PdPt3Si4 (Pm); DFT-r2SCAN; colour CIELAB (L*) 71; colour CIELAB (a*) 1; colour CIELAB (b*) -4; colour CIELAB (C*) 4
TaNbIr<sub>2</sub>Ge<sub>2</sub> (#6); DFT-r2SCAN; shear modulus 84.7 GPa; Young's modulus 224 GPa; Poisson ratio 0.32; density 12.4 g/cm³; hydrostatic bulk modulus 211 GPa; universal anisotropy index 0.31
BaSn<sub>4</sub>Bi (#71); DFT-r2SCAN; colour CIELAB (L*) 87; colour CIELAB (a*) 0.00; colour CIELAB (b*) -1; colour CIELAB (C*) 1
Sc<sub>2</sub>MgAu<sub>4</sub>Sn (#166); DFT-r2SCAN; formation energy -0.7 eV/atom
GdIrSi<sub>3</sub> (#107); DFT-r2SCAN; shear modulus 67.8 GPa; Young's modulus 175 GPa; Poisson ratio 0.29; density 8.38 g/cm³; hydrostatic bulk modulus 136 GPa; universal anisotropy index 0.04
beta-Mg<sub>2</sub>P<sub>2</sub>O<sub>7</sub>; DFT-r2SCAN; r2SCAN gap without the coupling 6.33 eV
ScRuZn<sub>2</sub> (#139); DFT-r2SCAN; bulk modulus 137 GPa
C<sub>11</sub>H<sub>15</sub>N<sub>3</sub>O<sub>3</sub> (#4); r2SCAN+rVV10; elastic constant (C11) 18.0 GPa; elastic constant (C12) 10.8 GPa; elastic constant (C13) 7.8 GPa; elastic constant (C22) 14.7 GPa; elastic constant (C23) 11.3 GPa; elastic constant (C33) 13.9 GPa